Simulation summary

crystal & space group & case & functional & remark & result \\
\hline
Ge2SiC & P3m1 & at 12 GPa & DFT (LDA) & doubtful & density of states within about 0.2 eV of the Fermi energy 0.259 states/eV per atom \\
InKOSe & Pmm2 & - & DFT (LDA) & - & density of states within about 0.2 eV of the Fermi energy 0.179 states/eV per atom; mean magnitude of the group velocity on the Fermi surface 3.381 10⁵ m/s \\